Simulation summary

Crystal  Symmetry  Case  Method  Remark  Result
ordered Ge$_{0.375}$Si$_{0.625}$  Amm2, #38  -0.8% uniaxial deformation along [010]  GFN1-xTB (tight binding)  -  energy relative to the unstrained cell 0.523 meV/atom; uniaxial stress, positive in tension -0.906 GPa
PbHgSeTe  P4/mmm, #123  external pressure of 6 GPa  DFT (PBEsol)  -  lattice constant a 4.228 Å; lattice constant c 5.761 Å; density 9.908 g/cm³; mean distance to the nearest neighbour 2.880 Å; shortest distance from Hg to its first shell of neighbours 2.880 Å; longest distance from Hg to its first shell of neighbours 2.989 Å
WHfO$_{4}$  Cmmm, #65  -  MACE-MPA-0 (machine-learned potential)  doubtful: it relaxed to a cell whose proportions differ from the given one's by over 8%  volume 12.7 Å³/atom
Cs3AuTe  P63/mmc  -  rSCAN  -  hole mass (harmonic mean over directions) 2.929 m_e
La5N4As  C2/m  -  DFT (PBEsol)  -  formation energy -1.34 eV/atom
ordered Ni$_{3}$Ga$_{0.5}$Al$_{0.5}$  P4/mmm, #123  external pressure of 4.5 GPa  PET-OMat-S (machine-learned potential)  -  volume 11.1 Å³/atom
ordered ZnS$_{0.5}$Te$_{0.5}$  P3m1, #156  under +3.38% shear between [1-100] and [11-20]  DFT (PBE)  doubtful: the gap is so narrow that the bands may be inverted  hole mass (harmonic mean over directions) 0.208 m_e
Sr$_{2}$PdO$_{3}$  Immm, #71  +1% uniaxial deformation along [001]  DFT (PBEsol)  doubtful: the gap is so narrow that the bands may be crossed or inverted  calculated band gap 0.13 eV
In4P2AsSb  P-4m2  +1.5% biaxial strain in the (001) plane, other dimensions held  PBE+D3(BJ)  -  lowest optical phonon at the zone centre (negative if imaginary) 54.33 cm⁻¹
Al2GaInO6  R3  -1.2% isotropic strain within the (0001) plane  DFT-LDA  -  energy relative to the unstrained cell 4.734 meV/atom; mean in-plane stress, positive in tension -6.449 GPa
Mg$_{15}$Eu$_{6}$Cd$_{8}$C  Fm-3m, #225  -  PBE+U  -  volume 25.6 Å³/atom
Fe4Se3Te  Pmm2  -  AM05  -  density of states at the Fermi level 1.031 states/eV per atom; spin polarisation near the Fermi level -42.34 %; largest spin moment on one atom 1.963 μB
CdIn$_{2}$GeO$_{6}$  P-6m2, #187  -  DFT (PBEsol)  -  volume 13.0 Å³/atom
PbSi$_{4}$C$_{5}$  I-4m2, #119  -  GFN1-xTB (tight binding)  -  volume 12.3 Å³/atom
Sc$_{2}$Ga$_{2}$AlN$_{5}$  R3m, #160  -  PET-OMAD-S+D3(BJ) (machine-learned potential)  -  lowest optical phonon at the zone centre (negative if imaginary) 110.9 cm⁻¹
Mo$_{3}$Fe$_{3}$Sn$_{2}$  Amm2, #38  uniaxial ε_[001] = +2.4%, ε$_{⊥}$ = 0  DFT (PBEsol)  -  mean distance to the nearest neighbour 2.597 Å; shortest distance from Sn to its first shell of neighbours 2.756 Å; longest distance from Sn to its first shell of neighbours 3.001 Å